Simulation summary

Within r²SCAN with half a core hole, an O atom (neighbours Ga at 1.83 Å (which has 5 O), In at 2.11 Å (6 O), In at 2.13 Å (5 O)) in amorphous InGaZnO4 of low density (5.53 g/cm³) (defect-free, quenched sample 2, 1 eV broadening, energy scale calibrated to ZnO's measured peak) (remark: such values missed their lab check; a learned potential made the glass) is found to have an O K-edge onset energy (σ = 0.25 Mb) of 531.66 eV, a spectral centroid E<sub>c</sub> of the oxygen K-edge absorption in the range 528 to 548 eV of 538.79 eV, a location of the 1st of 3 maxima in the O K-edge absorption cross-section of 534.0 eV, an E<sub>peak</sub> (O K-edge XAS, 2nd of 3 peaks) of 536.9 eV and a hν at O K-edge XAS peak 3 of 3 of 539.9 eV.
a 3-layer stack of InSe in AbbA CaaC AccA stacking (sites lettered from the bottom, anions in capitals) was studied in r²SCAN+rVV10 (remark: not checked against measurements), where its VBM vs. upper vacuum level (at 0.13 of Γ→M) equals -5.808 eV, its fraction of the VBM state localized on layer 1 from the bottom equals 27 %, its fraction of the VBM state localized on layer 2 from the bottom equals 48 %, its fraction of the VBM state localized on layer 3 from the bottom equals 25 %, its E<sub>CBM</sub> at Γ w.r.t. the vacuum above the top surface equals -4.498 eV and its CBM weight on layer 1 from the bottom equals 32 %.
Within r²SCAN+rVV10, one Hf atom on suspended single-layer 1T-PtSe<sub>2</sub> with a closest-spaced pair of V_Se, one per face (at the transition state for passing through) is found to have an atom–sheet distance, measured from the sheet's mid-plane of 0.31 Å, a q<sub>Bader</sub>(Hf) of 1.91 e, a Hirshfeld spin moment of Hf of 0.13 μB, a total magnetization of 2 μB, a nearest-neighbour Hf–Pt distance of 2.43 Å and a nearest-neighbour Hf–Se distance of 2.57 Å.
Within harmonic transition-state theory on optB88-vdW//rev-vdW-DF2, Al–Cl scission in adsorbed Al(N(CH<sub>3</sub>)<sub>2</sub>)3Cl yielding surface-bound Al(N(CH<sub>3</sub>)<sub>2</sub>)3 and Cl fragments on Al/Sc-terminated Al<sub>3</sub>Sc(111) (remark: the same calculation in rev-vdW-DF2 missed its lab check on barriers) is found to have a log10(k<sub>1</sub>/s⁻¹), forward step, T = 200 °C of 7.3, a log10(k<sub>1</sub>/s⁻¹), forward step, T = 300 °C of 8.6, a log10(k<sub>1</sub>/s⁻¹), forward step, T = 400 °C of 9.5 and a log10 of the reverse rate coefficient in s⁻¹ per surface site at 300 °C, for unit coverages of the reacting species of 6.0.
Within LDA, rutile TiO2 with 1 Sc for Ti and 1 Sb for Ti in 8 formula units (lowest arrangement found, stress-free, space group C2/m, the ideal rutile cell's axes a ≤ b, single domain at 0 K and fixed strain) (remark: the same calculation in r2SCAN+rVV10 missed its lab check; undoped rutile TiO2 comes out much too soft) is found to have an effective dielectric constant along the c axis over a ±1 MV/cm field range of 140, a P<sub>ind</sub> along c (E = 1 MV/cm) of 12.33 μC/cm2 and a stored energy density at 1 MV/cm along the c axis of 5.69 J/cm³.
Within r²SCAN+rVV10, perovskite SrTiO3 with 4 Ca for Sr in 8 formula units (one quasi-random cell, (001) film clamped to the lattice of LaNiO3, space group Pm, pseudocubic axes a ≤ b) (remark: not checked against measurements; the perovskite cell's tilts and polarity may come from its cation order; for one orientation of the dopants; the cell is polar, so this may be a frozen ferroelectric's response; omits the quantum motion that keeps real SrTiO3 non-polar; includes local shifts around the defects) is found to have a P<sub>ionic</sub> from formal oxidation states of 19.9 μC/cm2.
Within r²SCAN with HSE06 band edges, interstitial F in anatase TiO2 (I41/amd) (remark: a lower state may be missing; the host's gap is unsure; the carriers probably lie mostly on the host's atoms; the guest may have taken a host atom's site) is found to have a (2+/+) CTL above the VBM of 0.73 eV, a (2+/+) CTL below the CBM of 2.90 eV, a (+/−) CTL above the VBM of 2.19 eV and a (+/−) CTL below the CBM of 1.45 eV.
Within transition-state theory on ωB97M(2)//PBE0-D3(BJ), the gas-phase reaction P(OiPr)3 + H2O → P(OH)(OiPr)2 + iPrOH (remark: not checked against measurements; the barrier from the reactants' complex may be much higher) is found to have a lg(k′/s⁻¹) at 200 °C and 100 Pa coreactant partial pressure, pseudo-first-order of -16.9, a lg(k′/s⁻¹) at 300 °C and 100 Pa coreactant partial pressure, pseudo-first-order of -13.7 and a lg(k′/s⁻¹) at 400 °C and 100 Pa coreactant partial pressure, pseudo-first-order of -11.4.
the Ruddlesden-Popper phase Ca<sub>2</sub>TiO<sub>4</sub> ((001) film at +2% biaxial strain, space group P42/ncm, the ideal Ruddlesden-Popper cell's axes a ≤ b) was studied in LDA (remark: the same calculation in r2SCAN+rVV10 missed its lab check; r2SCAN+rVV10 missed a lab check of how strain shifts anatase's soft mode), where its frequency of the a-polarised soft phonon equals 88 1/cm, its frequency of the soft mode polarized along b equals 88 1/cm, its soft-mode frequency along the c axis equals 191 1/cm, its relative contribution of the soft mode to the lattice dielectric constant along a equals 0.20, its relative contribution of the soft mode to the lattice dielectric constant along b equals 0.20 and its fraction of the c-axis ionic permittivity due to the soft mode equals 0.15.
Within HSE06, a complex of a hydrogen interstitial and a nitrogen self-interstitial in aluminum nitride (AlN) (in its lowest form at each charge) (remark: not checked against measurements) is found to have a (0/-2) charge transition level above the VBM at -1.5% hydrostatic volume change of 4.398 eV, a (0/-2) charge transition level above the VBM at +1.5% hydrostatic volume change of 4.377 eV, a (0/-2) charge transition level above the VBM at -2% biaxial strain in the (001) plane of 4.700 eV, a (0/-2) charge transition level above the VBM at +2% biaxial strain in the (001) plane of 4.200 eV, a Fermi level above E<sub>V</sub> at which the stable charge state changes between 0 and -2, for the lowest-energy defect orientation at -1% strain under uniaxial stress along [100] of 4.465 eV and a Fermi level above E<sub>V</sub> at which the stable charge state changes between 0 and -2, for the lowest-energy defect orientation at +1% strain under uniaxial stress along [100] of 4.357 eV.
Within harmonic transition-state theory on optB88-vdW//rev-vdW-DF2, the reaction W(CH3NCH2)* → W* + CH3NCH2* on W(110) (remark: the same calculation in rev-vdW-DF2 missed its lab check on barriers) is found to have a log10(k<sub>1</sub>/s⁻¹), forward step, T = 200 °C of 8.1, a log10(k<sub>1</sub>/s⁻¹), forward step, T = 300 °C of 9.1, a log10(k<sub>1</sub>/s⁻¹), forward step, T = 400 °C of 9.7 and a log10 of the reverse rate coefficient in s⁻¹ per surface site at 300 °C, for unit coverages of the reacting species of 6.1.
O vacancy in the vicinity of the a-InGaZnO<sub>4</sub>/a-SiO<sub>2</sub> interface (model no. 2) (1.7 Å into the amorphous SiO2 from interface 1, at a site bonded to 2 Si) was studied in HISS (remark: one site in one model; a nearby site is lower; a lower state of another sort isn't counted; includes a wider rearrangement of the stack; not converged with the cell's size; the same calculation in HSE06 missed its lab check), where its U_eff (q = +1) equals -0.51 eV.